{"compound": "Ta₉W₁₂SnBi", "space_group": "P4/nmm", "method": "r2SCAN meta-GGA", "net magnetization [Bohr magnetons per atom]": 0.0}